Simulation summary

compound	space group	method	E_g^dir − E_g (DD-r2SCANH) [eV]
KLiO2Zn	C2/m, #12	DD-r²SCANH with spin-orbit coupling	0.00